| Crystal | Space group | Case | Theory | Remark | Result |
|---|---|---|---|---|---|
| trimolybdenum silicide (Mo$_{3}$Si) | Pm-3n, #223 | vacancy-mediated migration of Mn, on Mo's site, paired with a vacancy of Mo | r²SCAN | not checked against measurements | solute–vacancy binding energy (positive = attractive) 0.20 eV |
| InGaZnO$_{4}$ in a low-density amorphous state at 5.24 g/cm³ | - | Ga atom (with a share of the trapped electrons; neighbours O at 1.87, 1.89 and 1.92 Å; nearest metal Zn at 2.35 Å; 3.46 Å from the defect) at interstitial H (charge -1; as a hydroxyl; nearest metals Zn at 2.6 Å, In at 2.7 Å, Ga at 3.4 Å, Ga at 3.5 Å and Zn at 3.6 Å) | r²SCAN | such values missed their lab check; a learned potential made the glass; metals trap two of the electrons, and in HSE06 such forms are almost never as stable as charge +1; includes a lasting rearrangement of the glass; the sign means little, as η is near 1 | ⁷¹Ga quadrupole coupling C_Q (eQV_zz/h) -24.9 MHz; asymmetry parameter η of the electric field gradient tensor 0.98 |
| pristine Ni(111) | - | ordered monolayer of the phosphonic acid C6H7O3P (R-PO(OH)2 → RPO3H* + ½ H2, R = phenyl), 3.21 molecules per nm², 1 per cell | optB88-vdW on rev-vdW-DF2 geometries | this kind of calculation missed its lab check; such changes were mostly too negative; noisy by about 0.05 eV | work function change upon coating -1.58 eV |
| c-indium(III) oxide | - | Hg$_{\mathrm{In}}$, charge 0, spin 1/2, on the In site with 6 O at a mean 2.19 Å, about C2 symmetry, nucleus: In with 6 O at 2.13 to 2.23 Å, 2.21 Å from the atom with the most spin, mean of 2 alike | HSE06 | - | ¹¹⁵In nuclear quadrupole coupling constant 119 MHz; η$_{Q}$ 0.71; Voronoi spin population of the atom -0.001 electrons; N$_{s}$↑ − N$_{s}$↓ in the atom's PAW sphere -0.002 electrons; N$_{d}$↑ − N$_{d}$↓ in the atom's PAW sphere 0.001 electrons |
| Si-Si oxidation in the SiH(SiH$_{3}$)$_{2}$-SiH$_{3}$ silicon cluster model by H$_{2}$O$_{2}$(aq) | - | 6 further explicit waters, etchant at 1 mol/L, multistep oxidation | ωB97M-V/SMD//B3LYP-D4 | this method missed its lab check | ΔE$_{elec}$ of the reactant complex vs. separated reactants -21.8 kJ mol⁻¹; electronic energy change from the isolated reactants to the first TS (silicon–oxygen bond formation and 2 hydrogen transfers) 38.6 kJ mol⁻¹; electronic energy of the intermediate relative to separated reactants, bond intact 35.1 kJ mol⁻¹; second-TS electronic energy referenced to the separated reactants, Si-O forms, Si-Si breaks, O-O breaks and H transfer 71.4 kJ mol⁻¹; electronic energy change from the isolated reactants to the product complex -500.1 kJ mol⁻¹ |
| polar Pca2₁ phase of HfO$_{2}$ with 6.25 cat.% Gd and compensating vacancies on 1.56% of O sites | - | clamped to the polar phase's (111) plane at -1% biaxial strain, in its own lowest orientation, one quasi-random Hf30Gd2O63 cell | HSE06 on r2SCAN+rVV10 geometries | not checked against measurements; 4f levels left out | theoretical E$_{g}$ (counting any defect levels) 4.9 eV |
| alpha-gallium nitride | - | Pd$_{\mathrm{Ga}}$, charge -1, spin 1, about Cs symmetry, nucleus: Ga with 4 N at 1.95 to 1.96 Å, 5.13 Å from the atom with the most spin | DD-PBE0 on HSE06 geometries | the isotropic part lacks core polarization | Fermi contact term for ⁶⁹Ga 8.76 MHz; anisotropic part (A∥ − a$_{iso}$)/2 of the ⁶⁹Ga hyperfine interaction 0.79 MHz |
| gas-phase formation of SiHI$_{3}$ and CH$_{4}$ from SiHI$_{2}$CH$_{3}$ and HI by protonolysis | - | - | PW6B95-D3(BJ)//ωB97X-D3(BJ) | - | enthalpy of reaction at 298 K -71.0 kJ mol⁻¹ |
| Al$_{2}$O$_{3}$ on (001) silicon | - | Al atom (bonded to 4 O at 1.74 to 1.84 Å; 2.8 Å from the defect's centre; 2.8 Å into the amorphous Al2O3 from the interface) at an O vacancy (charge +2; 4.3 Å into the amorphous Al2O3 from the interface) in a stack | r2SCAN ΔSCF on HSE06 geometries | atoms' shifts narrowly missed their lab check; one small model of the interface; includes a wider rearrangement of the stack; an unsure alignment; the frozen core made Al's shifts 12% off in test molecules | XPS binding-energy shift of Al 2p from the same atom's defect-free value 1.13 eV |
| V_O defect in amorphous In-Ge oxide, In/Ge = 5/1 | - | mean over sites, Fermi level at the conduction band minimum, against ½O2 | HSE06 (relaxed in HSE06) | a learned potential made the glass; not checked against measurements | E$_{f}$ (q = +2) 2.34 eV |
| the gas-phase ligand exchange WH3Br2 + AlH3 → WH4Br + AlH2Br | - | - | PW6B95-D3(BJ)//ωB97X-D3(BJ) | not checked against measurements; strong spin-orbit coupling is left out | enthalpy of reaction at 298 K 0.6 kJ mol⁻¹ |
| baddeleyite-type hafnia | - | (Cu$_{\mathrm{i}}$–Lu$_{\mathrm{Hf}}$) defect complex, charge -1, spin 1/2, about C1 symmetry, nucleus: O with 4 Hf at 2.11 to 2.30 Å, 2.87 Å from the atom with the most spin | DD-PBE0 on HSE06 geometries | this charge is never the stable one | isotropic part of the ¹⁷O hyperfine tensor -15.4 MHz; ¹⁷O anisotropic HFCC A$_{aniso}$ (A∥ = A$_{iso}$ + 2A_aniso) -7.67 MHz; ¹⁷O quadrupole coupling constant -0.48 MHz; Voronoi spin population of the atom 0.068 electrons |
| amorphous Ga-Zn oxide (Ga:Zn = 2:1) | - | 16 O atoms (those within 4 Å of the defect) at an O vacancy with one H 2.2 Å away (charge -1; as H on metal; the missing O was bonded to 2 Ga and 1 Zn; the metals nearest to the vacant site are Ga at 1.2 Å, Zn at 1.9 Å, Ga at 2.4 Å, Ga at 2.7 Å and Zn at 3.1 Å) | r²SCAN | not checked against measurements; a learned potential made the glass; metals trap two of the electrons; without the cell's charged background, about 0.2 eV higher per unit of positive charge | mean initial-state chemical shift in O 1s binding energy with respect to the same sites in the defect-free host -0.01 eV |
| (10-10)-cut slab of B4 (wurtzite, P63mc) AlN with 6 cationic layers and vacuum on both sides | - | 3×2 cell, bare, doped with 1 Ga for Al per 92 Å² cell, dopants in the second cation layer | LDA on r2SCAN+rVV10 geometries | the same calculation in r2SCAN+rVV10 missed its lab check | ΔE$_{seg}$(Ga) relative to the middle of the film, < 0 if favorable -0.027 eV per Ga |
| MoS$_{2}$ (2H polytype, P63/mmc) containing 5.8×10²⁰ Ta atoms per cm³ on 3.12% of its Mo lattice sites | - | bulk layered crystal, periodic array of neutral dopants, at the undoped r2SCAN+rVV10 lattice, no spin-orbit coupling | HSE06 on r2SCAN+rVV10 geometries | this method missed its lab check | rigid-band optical effective mass of the undoped host along the c axis at the same hole density 1.02 m_e; conductivity effective mass perpendicular to c for the undoped host with rigid bands at the same hole concentration 0.711 m_e |
| atomic N adsorbed on Al/Co-terminated CoAl(110) precovered with 6.6 Al(CH3) per nm² | - | 0.91 nm² cell | optB88-vdW//rev-vdW-DF2 | the same calculation in rev-vdW-DF2 missed its lab check on clean surfaces | formation energy ΔE$_{f}$ with respect to gaseous NH$_{3}$ and H$_{2}$ 0.89 eV; ΔE$_{ads}$ relative to the clean surface (positive = weaker adsorption) 0.87 eV |
| N vacancy with added 2 F near the interface of pseudomorphic Al0.25Ga0.75N on GaN(0001) | - | 1.6 Å into the GaN from interface 1, the Ga face, (0001), of GaN against Al0.25Ga0.75N | HSE06 | one site in one model; not checked against measurements | binding energy (positive if bound) relative to 2 separate atoms of interstitial F 5.1 Å into the GaN (Fermi level at the VBM of GaN) 9.87 eV; binding energy (positive if bound) relative to 2 separate atoms of interstitial F 5.1 Å into the GaN (Fermi level at mid-gap of GaN) 7.57 eV; binding energy (positive if bound) relative to 2 separate atoms of interstitial F 5.1 Å into the GaN (Fermi level at the CBM of GaN) 4.16 eV |
| reaction Fe(O$_{2}$CH)$_{2}$(g) + e⁻ → Fe(O$_{2}$CH)⁻(g) + O$_{2}$CH(g) | - | - | CCSD(T)//ωB97X-D3(BJ) | not checked against measurements | thermochemical reaction threshold ΔE(0 K) 4.17 eV |
| β-silicon nitride | P6$_{3}$/m, #176 | Bi$_{\mathrm{Si}}$, charge 0, spin 1/2, about Cs symmetry, nucleus: Si with 4 N at 1.71 to 1.73 Å, 4.22 Å from the atom with the most spin, mean of 2 alike | DD-PBE0 on HSE06 geometries | this charge is never the stable one; the isotropic part lacks core polarization | ²⁹Si isotropic hf coupling (A$_{xx}$ + A$_{yy}$ + A$_{zz}$)/3 -6.18 MHz; axial component b of the ²⁹Si hyperfine tensor (A∥ = a + 2b) -0.45 MHz |
| europium-doped Hf$_{0.5}$Zr$_{0.5}$O$_{2}$, antipolar orthorhombic phase (Pbca), 12.5% of cation sites doped, 3.12% of oxygen sites vacant as compensation | - | stress-free, one quasi-random Hf14Zr14Eu4O62 cell | PBEsol | not checked against measurements | total energy difference with respect to the polar Pca2_1 polymorph 0.1 meV per formula unit |
| RhCl(CO)$_{2}$ + GeH$_{4}$ → RhH(GeH$_{3}$)Cl(CO)$_{2}$ (gas phase, oxidative addition) | - | - | CCSD(T)//ωB97X-D3(BJ) | the same calculation in ωB97M-V missed its lab check on transition metals' reaction enthalpies | enthalpy of reaction at 298 K -84.8 kJ mol⁻¹ |
| a-ZnSnO$_{3}$ | - | reaction Zn-O + H2O → Zn-OH + H-O of one molecule with one Zn-O bond, at one 2.01 Å bond picked for a low transition state, with the attacked Zn bonded to 4 O, and the leaving O to 2 Sn and 1 Zn at angles of 98° and 132° to the bond | rev-vdW-DF2 on r2SCAN+rVV10 geometries | barely checked against measurements; a learned potential made the glass; other bonds change too; probably about 0.2 eV too low, to judge by coupled cluster on molecules; the search is unsure in glasses with a metal | ΔE‡ relative to the molecule's lowest minimum beside the bond 0.48 eV |
| reactant complex of the gas-phase ligand exchange Ti(N(CH3)2)4 + AlI3 → Ti(N(CH3)2)3I + Al(N(CH3)2)I2 | - | singlet | ωB97M-V//ωB97X-D3(BJ) | not checked against measurements | relative enthalpy ΔH at 298 K (isolated reactants taken as zero) -181.4 kJ mol⁻¹ |
| β-ZrF4(100) | - | reaction Zr* + 4 F* + 3 Hdmae(g) → Zr vacancy + ZrF(dmae)3(g) + 3 HF(g) (dmae = 2-dimethylaminoethoxide) at a top Zr atom (originally bonded to 6 F), 1.54 nm² cell | HSE06-D3(BJ)//r2SCAN+rVV10 | r2SCAN+rVV10 missed its lab check on which materials etch | ΔE$_{overall}$ per atom removed 3.28 eV |